Computed values

Ge3NiSi3Ti5 (space group #44); PBEsol; V/N: 14.7 A^3/atom
CuCl2, sheet, +1.5% uniaxial strain in its plane, at right angles to a shortest lattice vector; PBEsol+U (remark: doubtful: it relaxed to a cell whose proportions differ from the given one's by over 8%); magnetic moment: 0.33 μB per atom
AsGa2In2Sb3 (space group #6), -3% biaxial strain in the (100) plane; PBEsol; E_strained − E_unstrained: 19.86 meV atom⁻¹; avg. in-plane stress (+ = tension): -3.480 GPa
CoSi (cobalt monosilicide) (space group #216); MACE-MPA-0 (machine-learned potential); V/N: 16.9 A^3/atom